Simulation summary

VTiO$_{3}$ (space group Pnma)
functional: r2SCAN+U
volume: 10.1 Å³ per atom

AlCaC$_{2}$ (space group P1)
functional: r2SCAN+rVV10
volume: 13.1 Å³ per atom

FeRhO3 (space group P63/mmc)
functional: r2SCAN+U
gain of a spin spiral over the lowest collinear order: 17.0 meV per magnetic atom
twist of the spin spiral: 744 ° per nm
period of the spin spiral: 5 Å
angle from collinear of the spiral's nearest spins that turn: 60 °

Zr$_{2}$HfN$_{4}$ (space group Pnma)
functional: PET-MAD, harmonic, on a structure that the potential relaxed and DFT didn't
lowest optical phonon at Γ (negative if imaginary) by a learned potential: 59 cm⁻¹
highest phonon at Γ without the LO shift by a learned potential: 773 cm⁻¹
lowest phonon among the waves that double the cell (negative if imaginary) by a learned potential: 38 cm⁻¹
most imaginary phonon (negative, or 0 if there is none) by a learned potential: 0 cm⁻¹
top of the phonon spectrum by a learned potential: 773 cm⁻¹
mean phonon frequency by a learned potential: 371 cm⁻¹

Ni$_{2}$Sb$_{2}$Te$_{5}$ (space group P3)
functional: r²SCAN
density: 6.55 g/cm³
energy above competing phases: 46 meV/atom
cohesive energy: 3.02 eV/atom
states at Fermi level: 0.37 per eV per atom

NiCaO$_{2}$ (space group R$\bar{3}$m)
functional: r2SCAN+U
largest atomic moment: 1.70 μB
magnetisation: 0.00 T
lead of parallel spins over the best other order: -1 meV per magnetic atom

Ca3LaHfTa3O14 (space group R-3m)
functional: r²SCAN
shear modulus: 102 GPa
Young's modulus: 253 GPa

AlTi$_{3}$P$_{4}$ (space group R$\bar{3}$m)
functional: r2SCAN+rVV10
net magnetic moment: 0.00 μB per atom

In2SbTe2 (space group C2/m)
functional: r2SCAN+rVV10
formation energy: -0.30 eV per atom

HfBa$_{3}$O$_{5}$ (space group Aem2)
functional: r²SCAN
volume: 18.0 Å³ per atom

Ni$_{8}$Fe$_{12}$Mg$_{3}$B$_{6}$ (space group Fm$\bar{3}$m)
functional: r²SCAN
bulk modulus: 174 GPa

ZrTa2Ge3 (space group P21/c)
functional: r²SCAN
net magnetic moment: 0.00 μB per atom

SnCoBi$_{2}$O$_{6}$ (space group P2$_{1}$/c)
functional: r2SCAN+U+rVV10
theoretical band gap: 2.51 eV

SnHfCo$_{2}$O$_{6}$ (space group Pna2$_{1}$)
functional: r2SCAN+U+rVV10
volume: 11.9 Å³ per atom

NbFe4Si2 (space group P42/mnm)
functional: r²SCAN
formation energy: -0.25 eV per atom

Zn4CO (space group R3m)
functional: r²SCAN
density: 5.35 g/cm³
energy above competing phases: 506 meV/atom
cohesive energy: 2.76 eV/atom
states at Fermi level: 0.18 per eV per atom